hydroxyl-covered monoclinic ZrO₂(1̄11) with a bridging OH density of 4.5 × 10¹⁴ cm⁻², O atom (in C9H17N2O3Zr; bonded to H and O; accepting an H bond from O, donating an H bond to O) of the adsorbed product of the step O-Zr(C5H5)(NMe2)2* + O3 → O-Zr(C5H5)(NMe2)(NMeCH2-OOOH)* (earlier: ZrCp(NMe2)3 binds at O-H and loses NMe2 as HNMe2), adsorption density 0.75 nm⁻² / r²SCAN+rVV10 (remark: the product may have lower forms) / O-H bond distance: 1.03 Å / length of the O–O bond: 1.40 Å / H-to-acceptor distance in the hydrogen bond received from oxygen: 2.02 Å / hydrogen-bond distance from the donated H to the O acceptor: 1.55 Å / z coordinate relative to the highest non-hydrogen atom of the slab without adsorbate: 0.9 Å
beryllium-doped HfO₂ in the polar Pca2_1 phase, Be on 3.12% of cation sites with compensating V_O on 1.56% of O sites, Hf₃₁BeO₆₃ SQS supercell, one configuration, matched to the polar phase's (111) plane at -2% biaxial strain, own lowest-energy orientation / r²SCAN+rVV10 (remark: not checked against measurements) / minimum pseudocubic lattice parameter: 4.989 Å / bpc (apc ≤ bpc ≤ cpc): 4.993 Å / longest edge of the pseudocubic cell: 5.189 Å
bilayer of GaSe-type Ga2SSe (Se-Ga-Ga-S from the bottom) on HfS2 in AbC BccB stacking, atomic planes listed from the bottom, A/B/C for anions, layers strained to share one in-plane unit cell / DFT (LDA) (remark: not checked against measurements) / theoretical energy band gap: 0.66 eV
isolated Pt atom on a WSe₂ monolayer under 3% in-plane biaxial tensile strain / transition-state theory on HSE06//r²SCAN+rVV10 with r²SCAN+rVV10's prefactor (remark: the same calculation in r2SCAN+rVV10 missed its lab check on barriers) / hop frequency per pathway in the easiest direction at 25 °C: 1.7 s⁻¹ / hop frequency per pathway in the easiest direction at 100 °C: 520 s⁻¹ / hop frequency per pathway in the easiest direction at 250 °C: 370000 s⁻¹ / hop frequency per pathway in the easiest direction at 400 °C: 1.4e+07 s⁻¹
MgO(111) surface carrying 13.1 bridging OH groups per nm², band of the O-H stretch of hydrogen-bonded OH bonded to three Mg (the higher in wavenumber of 2 such; one mode per cell) at the reacting site after the step O-H* + Hf(NMe2)4 → O-Hf(NMe2)3* + HNMe2, cell covering 0.9 square nanometres / rev-vdW-DF2 (remark: not checked against measurements; the product may have lower forms) / out-of-plane IR intensity per cell: 100 km/mol
InP (No. 216), ordered alloy formed by replacing 1 out of every 8 P atoms with N, neutral In₈P₇N supercell, space group F4̄3m, uniaxial tension along [111], all other stress components relaxed / DFT (r2SCAN) (remark: not checked against measurements; the functionals may not fail in the same way; earlier instabilities weren't tested; the crystal gives way abruptly) / ideal tensile strength (first maximum of the true stress): 10.0 GPa / engineering strain corresponding to the ideal tensile strength: 10 %
an extra Ru atom in amorphous La2Hf2O7, charge +1, mean over cells / r²SCAN+rVV10 on r²SCAN geometries (remark: not checked against measurements; a learned potential made the glass; a lower path may be missing) / migration energy barrier to a distance of 10 Å, referenced to the lowest site: 2.23 eV
GeO₂ film on the Ge(001) substrate, O vacancy (charge 0; 0.1 Å into the amorphous GeO2 from the interface; nearest its centre are Ge at 1.4 Å, Ge at 1.5 Å and O at 2.2 Å) in a stack / PBEsol on HSE06 geometries (remark: atoms' shifts narrowly missed their lab check; one small model of the interface) / defect-induced initial-state ΔEB(Ge 2p) for one atom at a distance of 3.3 Å from the defect center: 0.09 eV / defect-induced initial-state ΔEB(O 1s) for one atom at a distance of 3.4 Å from the defect center: -0.02 eV / defect-induced initial-state Ge 2p binding-energy shift averaged over 2 atoms 3.4 Å from the defect center: -0.04 eV / defect-induced initial-state ΔEB(Ge 2p) for one atom at a distance of 3.9 Å from the defect center: -0.05 eV / defect-induced initial-state ΔEB(O 1s) for one atom at a distance of 4.1 Å from the defect center: -0.02 eV / defect-induced initial-state ΔEB(O 1s) for one atom at a distance of 4.3 Å from the defect center: 0.14 eV
threefold-coordinated Ga with a dangling bond, bonded to two As and one O, near the interface of Al₂O₃ on the Ga-terminated GaAs(001) surface, 0.8 Å into the GaAs from interface 1, the upper cation-terminated (001) face of GaAs against Al2O3, total charge 0, reaction: among the atoms of Ga-H + H′2, a step that breaks Al-H and H-H and forms Ga-H and H-H / RPBE (remark: one path at one site in one model; the start was held apart, and is no minimum; not checked against measurements) / relative energy of the initial configuration (zero: neutral passivated defect alone + gaseous H₂): 2.00 eV
β-Ga2O3 (C2/m), Zn on Ga's site next to interstitial H, on the Ga site with 4 O neighbours at a mean 1.84 Å, net spin 1 μB at charge +1 and 0 μB at charge 0 / DD-r²SCAN (remark: the host also self-traps holes; from an extrapolated curve; such barriers missed their lab check, and real ones can be far lower) / Eb,p (classical, CC diagram, q = 0 before capture): 0.02 eV
a-InGaZnO₄ model prepared by cooling at 270 K/ps, O atom (neighbours Zn at 1.87 Å (which has 3 O), Ga at 1.94 Å (5 O), In at 2.18 Å (6 O), Ga at 2.20 Å (5 O); 2.79 Å from the defect) at an O vacancy (charge +2; the missing O was bonded to 1 Ga and 2 Zn; nearest metals Zn at 2.2 Å, Zn at 2.4 Å, Ga at 2.5 Å, Ga at 2.7 Å and Ga at 2.7 Å) / r²SCAN with a full core hole (remark: such values missed their lab check; a learned potential made the glass; includes a lasting rearrangement of the glass) / O K-edge XANES onset shift (same atom, with defect minus without): -0.22 eV / centre-of-gravity shift of the O K-edge absorption spectrum with respect to the same atom in the defect-free cell: -0.23 eV
a 4-atom In cluster on bare CoSi2(111), ending in a Si-Co-Si trilayer, lowest form found, unreacted with the surface / r²SCAN+rVV10 (remark: this method missed its lab check) / energy released per atom when isolated adatoms aggregate into the cluster (positive if exothermic): -0.14 eV / energy to remove one atom from the cluster as an isolated adatom: -0.18 eV / average binding energy per atom of the supported cluster, free-atom reference (positive = bound): 3.33 eV / energy cost of dividing into two surface-bound clusters with 2 and 2 atoms: -0.14 eV